First-principles data

Formula & Symmetry & Functional & Result \\
\hline
LaZn & Pnma, orthorhombic & r2SCAN meta-GGA & quadrupole coupling size (Zn) 17.1 MHz; highest NQR line (Zn) 5.02 MHz \\
K$_{3}$Bi$_{2}$ScTe$_{6}$ & C2/m, monoclinic & r2SCAN+rVV10 & quadrupole coupling size (Sc) 1.81 MHz; highest NQR line (Sc) 0.377 MHz \\
Zr3Ir2Zn3 & P-62m & r2SCAN meta-GGA & quadrupole coupling size (Zn) 11.7 MHz; highest NQR line (Zn) 3.11 MHz \\
ordered Cs$_{0.5}$K$_{0.5}$CuI$_{2}$ & I222, orthorhombic & r2SCAN+rVV10 & quadrupole coupling size (K) 1.68 MHz; highest NQR line (K) 0.870 MHz; field gradient Vzz (Cu) -6.60 ×10²¹ V/m²; field gradient's asymmetry (Cu) 0.05; quadrupole coupling size (Cu) 35.1 MHz; highest NQR line (Cu) 17.6 MHz \\